Simulation summary

crystal  space group  functional  remark  ΔHf [eV per atom]
cubic AlCuNiZr  F-43m, no. 216  DFT-HSE06  -  -0.53
orthorhombic CuRhMo2  Pmmm, no. 47  DFT-r2SCAN  -  0.03
tetragonal InPtCa2  P4/mmm, no. 123  DFT-PBEsol  -  -0.65
monoclinic CdZnCa2Si2  C2/m, no. 12  DFT-HSE06  -  -0.40
Be2Zn2STe3  Pmm2  BLYP+D4  -  -0.63
orthorhombic AgPdTi4  Cmmm, no. 65  DFT-r2SCAN  -  -0.24
cubic Co4ZrSc  F-43m, no. 216  DFT-PBEsol  -  -0.38
MgHg3SeSTe2  Pm  DFT-r2SCAN  -  -0.46
trigonal W2NbTa3C3  P3m1, no. 156  r2SCAN+rVV10  -  -0.46
tetragonal GaAlSe5  I-4, no. 82  LDA+SOC  -  -0.47
orthorhombic ordered HgSe0.75S0.25  Amm2, no. 38  DFT-HSE06  -  -0.25
orthorhombic ZnSr3RbPAs2  Pmm2, no. 25  DFT-r2SCAN  -  -0.80
Al4NAs2P  P3m1  PET-MAD-S 1.6 (machine-learned potential)  -  -0.59
TiSnO4  I-4m2  r2SCAN+D3(BJ)-ATM  -  -2.54
FeCu3Si6N6  P-31m  vdW-DF-cx  doubtful: it includes the strain energy of another functional's geometry  0.68
monoclinic Mg2Ge2P3As  C2, no. 5  vdW-DF3-opt1  doubtful: it includes the strain energy of another functional's geometry  -0.31